{"formula": "zinc blende ZnSe", "sg": "F-43m", "case": "P substituting for Se (P_{Se}), charge -1, atom: Zn with 1 P at 2.28 Å and 3 Se at 2.50 Å, 2.3 Å from the defect", "xc": "HSE06 ΔSCF on r2SCAN geometries", "remark": "such values missed their lab check, which had only other elements", "binding-energy shift of the Zn 2p photoemission peak from its position in the defect-free material [eV]": -0.79}
{"formula": "α-cristobalite SiO2(101) with a single-silanol density of 4.9 nm⁻²", "case": "band of the O-H stretch of weakly hydrogen-bonded OH bonded to In and Si (one mode per cell) at the reacting site before the step In-O-H* + HfCl4 → In-O-HfCl3* + HCl (earlier: InMe3 binds at O-H and loses Me as CH4, then H2O replaces the grafted group's Me with OH, releasing CH4 (twice)), lateral cell size 1.6 nm²", "xc": "PBEsol", "remark": "not checked against measurements; rough, from few k-points", "integrated IR absorption intensity per cell, summed over both in-plane polarisations [km/mol]": 910}
{"formula": "amorphous indium gallium zinc oxide with an atomic ratio of In:Ga:Zn = 1:2:1", "case": "hydroxyl's O at interstitial H (charge -1; with two electrons trapped on metals)", "xc": "LAK ΔSCF on r2SCAN geometries", "remark": "a learned potential made the glass; some sites may ionize in a larger cell; most sites include a lasting rearrangement of the glass; most sites are probably less stable than at charge +1", "1-standard-deviation spread of the O 1s XPS chemical shift over 33 sites [eV]": 0.59}
{"formula": "C", "sg": "Fd-3m", "case": "Al on C's site next to B on C's site, charge -1, spin 1/2, about C3v symmetry, nucleus: C with 4 C at 1.53 to 1.55 Å, 2.57 Å from the atom with the most spin, mean of 6 alike", "xc": "HSE06", "smallest-magnitude principal component of the carbon-13 HFC tensor [MHz]": 2.44, "intermediate-magnitude principal value of the ¹³C hyperfine tensor [MHz]": 3.05, "A(¹³C) principal value (largest in magnitude) [MHz]": 5.78, "core spin-polarisation contribution to the ¹³C Fermi contact term [MHz]": -0.70}
{"formula": "amorphous Ga-Zn oxide (Ga:Zn = 1:2)", "case": "Ga atom (bonded to 4 O; 3.00 Å from the defect) at interstitial H (charge +1; as a hydroxyl; nearest metals Zn at 2.2 Å, Ga at 2.5 Å, Zn at 2.5 Å, Zn at 2.9 Å and Ga at 3.0 Å)", "xc": "r²SCAN", "remark": "such values missed their lab check; a learned potential made the glass", "⁷¹Ga quadrupolar coupling constant C_Q [MHz]": -12.1, "electric field gradient asymmetry parameter": 0.62}
{"formula": "polar orthorhombic ZrO2 doped with 3.12% Mg (cation-site basis) with both compensating (1.56%) and uncompensated (3.12%) vacancies on the O sites", "case": "fully relaxed, single Zr31MgO61 SQS", "xc": "r2SCAN+rVV10", "average Born effective charge of Mg [e]": 2.35, "average Born effective charge of Zr [e]": 5.24, "average Born effective charge of O [e]": -2.70}
{"formula": "alpha-quartz GeO2", "case": "H-Hf pair (H_{i}–Hf_{Ge}), charge 0, spin 1/2, about C1 symmetry, nucleus: H with 1 O at 0.98 Å, part of the defect, 2.73 Å from the atom with the most spin", "xc": "HSE06", "remark": "this charge is never the stable one", "A_iso(¹H) [MHz]": 16.6, "¹H anisotropic hyperfine constant b (A∥ = a + 2b) [MHz]": 8.27, "N↑ − N↓ in the atom's Voronoi cell [electrons]": 0.017, "s-orbital spin population in the atom's PAW sphere [electrons]": 0.004, "site-projected net spin of p character (PAW sphere) [electrons]": 0.002}
{"formula": "reaction [Al(N(CH3)2)3]2(g) + 1/2 [RhCl(CO)2]2(g) → RhAl(s) + Al(N(CH3)2)2Cl(g) + 4 CH3NCH2(g) + 2 CO(g) + 2 H2(g)", "xc": "ωB97M(2) with measured sublimation enthalpies and rev-vdW-DF2's formation energy of the solid", "remark": "the same calculation in ωB97M-V missed its lab check", "enthalpy of reaction at 298 K [eV]": 5.51}